Calculated properties

wurtzite AlN [P6_3mc], Si dopant on an Al site complexed with a Ti dopant on an Al site, charge +1, spin 1/2, about C1 symmetry by HSE06 hybrid DFT -> total spin population on the Al atoms 0.04 electrons, total spin population on the N atoms 0.08 electrons, total spin population on the Si atoms 0.01 electrons, total spin population on the Ti atoms 0.87 electrons
alpha-Al2O3 [R-3c], C dopant on an Al site complexed with a Cl dopant on an O site, charge +1, spin 1/2, about C1 symmetry by HSE06 hybrid DFT -> total spin population on the Al atoms 0.04 electrons, total spin population on the C atoms 0.69 electrons, total spin population on the Cl atoms 0.05 electrons, total spin population on the O atoms 0.22 electrons